| crystal | case | theory | remark | result |
|---|---|---|---|---|
| B diffusion along the Si-terminated 3C-SiC(111)/Cu(111) coincidence interface | 13:9 surface unit cells, twist angle 13.9°, in-plane strain in SiC of -1.4% and -1.4% | DFT (PBEsol) | the same calculation in r2SCAN missed its lab check; an idealized interface | energy difference between substitutional B and the most stable state of B there 0.38 eV; energy difference between interstitial B and the most stable state of B there 0.00 eV |
| B diffusion along the Σ5 (001) twist GB in fcc Rh | - | r2SCAN meta-GGA | this method missed its lab check | energy difference between substitutional B and the most stable state of B there 1.15 eV |
| boron interfacial diffusion at the coincidence-lattice interface of Rh(111) against Si3N4(0001) in its β phase | 25:3 surface unit cells, twist angle 30°, in-plane strain in Si3N4 of 2% and 2% | r2SCAN meta-GGA | this method missed its lab check; an idealized interface | energy difference between substitutional B and the most stable state of B there 0.33 eV; energy difference between interstitial B and the most stable state of B there 0.00 eV |
| B diffusion along the coincidence interface of Rh(111) with N-terminated TiN(111) | matched at 16:13 surface cells, rotated by 13.9°, TiN strained by -0.4% and -0.4% | DFT (PBEsol) | the same calculation in r2SCAN missed its lab check; an idealized interface | energy difference between substitutional B and the most stable state of B there 0.66 eV; energy difference between interstitial B and the most stable state of B there 0.00 eV |